Simulation summary

Y2Si3 (space group P-1) was studied in r2SCAN meta-GGA, where its density ρ equals 4.25 g/cm^3, its energy relative to competing phases equals 58 meV per atom, its cohesive energy (E$_{coh}$) equals 5.16 eV atom⁻¹ and its D(E$_F$) equals 0.38 per eV per atom.

Within r2SCAN meta-GGA, Ti$_4$GaC$_2$ (space group R$\bar{3}$m, no. 166) is found to have a density ρ of 5.01 g/cm^3, an energy relative to competing phases of 109 meV per atom, a cohesive energy (E$_{coh}$) of 5.99 eV atom⁻¹ and a D(E$_F$) of 0.41 per eV per atom.

Rb$_2$Zn$_3$O$_4$ (space group C2/c, no. 15) was studied in r2SCAN meta-GGA, where its density ρ equals 5.15 g/cm^3, its energy relative to competing phases equals -28 meV per atom and its cohesive energy (E$_{coh}$) equals 3.48 eV atom⁻¹.

Zr$_2$N (space group Pn$\bar{3}$m, no. 224) (ISPIN = 1) was studied in r2SCAN meta-GGA, where its density ρ equals 5.63 g/cm^3, its cohesive energy (E$_{coh}$) equals 6.22 eV atom⁻¹ and its D(E$_F$) equals 1.036 per eV per atom.

Fe2MoAl (space group Fm-3m) was studied in r2SCAN meta-GGA, where its density ρ equals 7.51 g/cm^3, its energy relative to competing phases equals 99 meV per atom, its cohesive energy (E$_{coh}$) equals 4.75 eV atom⁻¹ and its D(E$_F$) equals 0.54 per eV per atom.

Fe3Ni12Rh (space group P4/mmm) was studied in r2SCAN meta-GGA, where its density ρ equals 9.17 g/cm^3, its energy relative to competing phases equals 15 meV per atom, its cohesive energy (E$_{coh}$) equals 4.79 eV atom⁻¹ and its D(E$_F$) equals 0.81 per eV per atom.

Within r2SCAN+rVV10, Li$_5$Sn$_2$Bi (space group I4/mmm, no. 139) is found to have a density ρ of 5.06 g/cm^3, an energy relative to competing phases of 39 meV per atom, a cohesive energy (E$_{coh}$) of 2.64 eV atom⁻¹ and a D(E$_F$) of 0.22 per eV per atom.

Within r2SCAN+rVV10, Ba$_2$Ag$_2$Te$_3$ (space group C2/m, no. 12) is found to have a density ρ of 6.27 g/cm^3, an energy relative to competing phases of 32 meV per atom and a cohesive energy (E$_{coh}$) of 3.84 eV atom⁻¹.